* Mn at the Σ7 (321)[-111] symmetric tilt grain boundary in fcc Cu, substituting for Cu, 4.18 solute atoms per nm²: GGA-PBEsol (remark: the solute changed the boundary's structure) Mn dopant magnetic moment 3.79 Bohr magnetons
* amorphous indium-zinc oxide (1:2 In:Zn), O atom (bonded to 2 In and 2 Zn; 2.77 Å from the defect) at an O vacancy holding one H (charge +1; as H on metal; the missing O was bonded to 2 In and 2 Zn; nearest metals Zn at 1.9 Å, In at 2.1 Å, In at 2.2 Å, Zn at 2.7 Å and Zn at 3.4 Å): r²SCAN (remark: such values missed their lab check; a learned potential made the glass; includes a lasting rearrangement of the glass) ¹⁷O C_Q 2.67 MHz, asymmetry parameter η of the electric field gradient tensor 0.75
* β-Si3N4(0001) functionalized with 6.0 NH2 and 6.0 NH per square nanometer, reaction N-GaMe2* + NH3 + NH3 → N-GaMe(NH2)* + CH4 + NH3 (co-reactant's ligand exchange; following N-H* + GaMe3 → N-GaMe2* + CH4; the grafted Ga is bonded to one N and one NH2 of the surface), slab area 1.50 nm² per cell: HSE06-D3(BJ)//r2SCAN+rVV10 (remark: r2SCAN+rVV10 missed its lab check on barriers) activation energy from the adsorbed state 1.78 eV, E(TS) − E(separated reactants) 0.94 eV, ΔE‡_rev (adsorbed products → TS) 1.83 eV
* pristine tungsten (110) substrate, O atom (bonded to C; one of 3 alike) of intact adsorbed W(CO)6, surface concentration Γ = 0.88 nm⁻²: PBEsol ΔSCF on r2SCAN+rVV10 geometries (remark: its lab check passed, but had no case like this; partly dissociated, with a bond stretched by over 18%; at best metastable, as a reacted form is lower; a charge-transfer final state, so the main line may lie higher) EB(O 1s) (EF = 0, calibrated to one experimental line) 532.60 eV
* an In vacancy near the interface of Al2O3 on As-terminated In0.5Ga0.5As(001), 2.3 Å into the In0.5Ga0.5As from interface 2, the lower As-terminated (001) face of In0.5Ga0.5As against Al2O3, at a site bonded to 4 As: HISS (remark: one site in one model; one charge is only metastable; includes a wider rearrangement of the stack; the same calculation in HSE06 missed its lab check) Et − Ev (-2/-3), In0.5Ga0.5As 1.56 eV
* SiHMe3 adsorbed on bare Al(111), coverage 0.91 per nm², intact: r2SCAN+rVV10 (remark: this method missed its lab check) E_ads (negative for stable adsorption) -0.39 eV
* gas-phase protolysis WH2Cp2 + PH3 → WH(PH2)Cp2 + H2: r2SCAN-D4 on a saddle from the learned potential OrbMol-v2 (remark: not checked against measurements; DFT didn't confirm this saddle) zero-point-exclusive TS energy relative to the reactants at infinite separation (S = 0 path, elementary step 1 of 2) 325.6 kJ/mol, zero-point-exclusive TS energy relative to the reactants at infinite separation (S = 0 path, elementary step 2 of 2) 377.5 kJ/mol
* amorphous gallium-zinc oxide (5:1 Ga:Zn), Ga atom (bonded to 5 O; to 4 O without the defect; 2.47 Å from the defect) at interstitial H (charge -1; as a hydroxyl; nearest metals Zn at 2.5 Å, Ga at 2.5 Å, Ga at 2.5 Å, Ga at 2.6 Å and Ga at 2.8 Å): HSE06 on r2SCAN geometries (remark: such values missed their lab check; a learned potential made the glass; metals trap two of the electrons; includes a lasting rearrangement of the glass) ⁷¹Ga quadrupolar coupling constant C_Q 15.4 MHz
* an O vacancy near the interface of orthorhombic HfO2(100) on amorphous SiO2, 3.0 Å into the orthorhombic HfO2 from interface 1, at a site bonded to 4 Hf: HSE06 (remark: one site in one model; this method missed its lab check; includes rebonding) configuration-coordinate difference ΔQ between the 0 and -2 charge states 9.9 amu^½ Å
* beta-gallium(III) oxide (C2/m), Cl_O-Fe_Ga associate, charge +1, spin 5/2, on the O site with 3 Ga at a mean 1.91 Å and the Ga site with 6 O at a mean 2.00 Å, about C1 symmetry, nucleus: O with 3 Ga at 1.87 to 2.13 Å and 1 Fe at 1.94 Å, 1.94 Å from the atom with the most spin: PBEsol on HSE06 geometries a_iso(¹⁷O) -10.6 MHz, ¹⁷O anisotropic HFCC A_aniso (A∥ = A_iso + 2A_aniso) -2.97 MHz, electric quadrupole interaction constant eQV_zz/h of O-17 -2.35 MHz, Voronoi spin population of the atom 0.163 electrons
* 4H-silicon carbide, Al_Si-Cl_C associate, 4H polytype, charge -1, spin 1/2, on the hexagonal site of C and the quasi-cubic site of Si, about C1 symmetry, nucleus: Al with 3 C at 1.92 to 1.93 Å and 1 Cl at 2.25 Å, part of the defect, 3.8 Å from the atom with the most spin: r2SCAN on HSE06 geometries aluminum-27 nuclear quadrupole coupling eQV_zz/h 24.4 MHz, Voronoi spin population of the atom 0.000 electrons
* Pb monomer on Ru(0001): transition-state theory on PBEsol with r2SCAN+rVV10's prefactor (remark: the same calculation in r2SCAN+rVV10 missed its lab check on barriers; only a scale, as the barrier is under 3 kT) site-to-site jump frequency per path along the easiest direction at 25 °C 1.1e+11 s⁻¹, site-to-site jump frequency per path along the easiest direction at 100 °C 1.6e+11 s⁻¹, site-to-site jump frequency per path along the easiest direction at 250 °C 2.5e+11 s⁻¹, site-to-site jump frequency per path along the easiest direction at 400 °C 3.2e+11 s⁻¹
* hydrogen-passivated Si(100)-2×1 surface with a single H on every dimer atom, C atom (in C7H9Mn; bonded to 2 H and 2 C) of the adsorbed product of the step Si-H* + Mn(EtCp)2 → Si-Mn(EtCp)* + EtCpH, surface concentration Γ = 0.85 nm⁻²: r2SCAN+rVV10 (remark: the product may have lower forms) minimum bond distance r_min(C–H) 1.09 Å, longest C–H bond length 1.10 Å, shortest C–C bond length 1.50 Å, longest C-C bond distance 1.53 Å, z coordinate relative to the highest non-hydrogen atom of the slab without adsorbate 3.8 Å
* zinc-blende gallium(III) arsenide, Ga_As-S_As associate, charge 0, spin 1/2, about C1 symmetry, nucleus: As with 4 Ga at 2.45 to 2.49 Å, 3.94 Å from the atom with the most spin: r2SCAN on HSE06 geometries (remark: sensitive to the k-mesh; the isotropic part lacks core polarization; in a test radical the isotropic part was over 25% off the all-electron value) Fermi contact hyperfine constant of ⁷⁵As 67.3 MHz, ⁷⁵As anisotropic hyperfine constant b (A∥ = a + 2b) 23.2 MHz
* CoCp2 adsorbed on chlorinated monoclinic HfO2(-111), with 2.3 terminal Cl and 6.9 bridging Cl per nm², adsorbed as the whole molecule, 0.76 per square nanometre: HSE06-D3//r2SCAN+rVV10 (remark: not checked against measurements; the gap nearly closes, so it's sensitive to the cell and method) E_ads (negative for stable adsorption) -0.50 eV
* the reaction Cu(hfac)(vtms)* + H* → Cu(vtms)* + Hhfac* on Al/Cu-terminated η2-CuAl(001) (axes b < c < a), Hhfac: hexafluoroacetylacetone (enol), hfac: hexafluoroacetylacetonate, vtms: vinyltrimethylsilane, SiC5H12: r2SCAN+rVV10//rev-vdW-DF2 (remark: this method puts whole depositions too far uphill) surface reaction energy ΔE, each adsorbate in its own cell -0.13 eV
* Ni2Al3 (P-3m1), V on Al's site, the lowest of the inequivalent sites: PBEsol on r2SCAN geometries V magnetic moment 0 Bohr magnetons
* In-Ga-Zn oxide (amorphous, 2:3:1 metal atomic ratio), O atom (bonded to 2 Ga and 1 Zn; 2.94 Å from the defect) at interstitial H (charge -1; as a hydroxyl; nearest metals Ga at 2.3 Å, Zn at 2.5 Å, In at 2.6 Å, Ga at 3.1 Å and In at 3.1 Å): LAK on r2SCAN geometries (remark: such values missed their lab check; a learned potential made the glass; metals trap two of the electrons, and in HSE06 such forms are almost never as stable as charge +1; includes a lasting rearrangement of the glass) ¹⁷O C_Q -5.24 MHz
* monoclinic ZrO2(001) fluorinated with 7.5 bridging F/nm², recoil ejection of ZrF2 from the surface, 13.88 eV recoil along the outward surface normal applied to ZrF2 as a unit, bridging ligands included, 4 Zr-O and 2 F-Zr surface bonds, Zr 1.14 Å beneath the topmost atom, 1.07 nm² supercell, T = 0 K, single MD trajectory, fragment taken as the kicked atoms with any ligands carried along, less any that detached: r2SCAN molecular dynamics kinetic energy of the leaving fragment in the normal direction, t = 13.13 fs 11.38 eV, kinetic energy of the leaving fragment in the normal direction, t = 24.28 fs 8.86 eV, kinetic energy of the leaving fragment in the normal direction, t = 39.28 fs 6.59 eV, kinetic energy of the leaving fragment in the normal direction, t = 56.26 fs 4.93 eV, kinetic energy of the leaving fragment in the normal direction, t = 76.46 fs 3.28 eV, kinetic energy of the leaving fragment in the normal direction, t = 102.79 fs 2.12 eV
* amorphous Al2O3 with 7.2 OH groups/nm², N atom (in C8H25N4Zr; bonded to 2 C and Zr; one of 3 alike) of reacted Zr(NMe2)4 (turned into C8H25N4Zr (with H from the slab, on O)), surface concentration Γ = 0.45 nm⁻²: PBEsol ΔSCF on r2SCAN+rVV10 geometries (remark: not checked against measurements; one small patch, and a learned potential made the glass; the surface is metastable, as it has a lower form; other products may be lower) N 1s binding energy shift with respect to N bound to 2 C and one Zr in gas-phase TDMAZr -0.55 eV
* interstitial H near the Ge(001)/SiO2 interface, 0.4 Å from interface 2 in a-SiO2, bonded to 1 O for q = +1 and to 1 O for q = -1: HISS (remark: one site in one model; a metastable level in HSE06; includes a wider rearrangement of the stack; its rebonding leaves an atom further out short of a bond; the H stays a proton, with its electrons on the stack's own atoms; its depth differs with its charge; the same calculation in HSE06 missed its lab check) ε(0/-1) − E_VBM, Ge 0.38 eV
* 4H-SiC (P63mc) doped with magnesium to 3.0×10²¹ cm⁻³ (6.25% of the silicon sites), periodic supercell, dopant charge state q = 0, k site next to 4 C, undoped r2SCAN cell parameters, site point group 3m, SOC not included: TASK on r2SCAN geometries (remark: not checked against measurements) computed band gap Eg of the undoped host 2.955 eV
* non-crystalline Si4O5N2, reaction Si-N + HBr → Si-Br + H-N of one molecule with one Si-N bond, one representative scissile bond of 1.73 Å making angles of 107° and 129° at N, first shells: 2 O and 2 N around the attacked Si, 3 Si around the leaving N: transition-state theory on r2SCAN+rVV10 (remark: not checked against measurements; a learned potential made the glass; the highest of 2 saddles; the attacked bond doesn't fully break; no tunnelling or back reaction) base-10 logarithm of the ZPE-inclusive rate prefactor in s⁻¹ at 900 °C 12.1
* heavily Si-doped InAlP2 (P-4m2) with 6.25% substitution on the Al sublattice (6.8×10²⁰ cm⁻³), ordered alloy, neutral dopants in a periodic supercell, undoped r2SCAN lattice parameters, without SOC: HSE06 on r2SCAN geometries (remark: not checked against measurements) free-electron density normalized to the dopant density (n/N_dop) 1, computed band gap Eg of the undoped host 2.267 eV